First-principles data

| Formula | System | Functional | Remark | Vertical level above valence band (charge -3 to -4) [eV] | Vertical level below conduction band (charge -3 to -4) [eV] |
|---|---|---|---|---|---|
| a-Ta0.2857O0.7143 | Pd atom occupying a Ta site, avg. over sites | DFT-HSE06 | this method missed its lab check; a learned potential made the glass; only 2 of 6 sites gave a value | 5.24 | -0.36 |